{"compound": "HfZr2GeO8", "space_group": "P-4m2", "method": "DFT-r2SCAN", "remark": "doubtful: it includes the strain energy of another functional's geometry", "ΔH_f [eV/atom]": -3.15}